DFT results

According to RPBE//r²SCAN+rVV10, a neutral Sb atom on N's site in clean GaN(0001)-(2×2) surface with Ga adatoms (surface supercell of 1.05 nm²) (remark: r2SCAN+rVV10 missed its lab check; includes a rearrangement of the surface) has a segregation energy from the sixth to the fourth atomic layer, negative if favourable of -0.80 eV.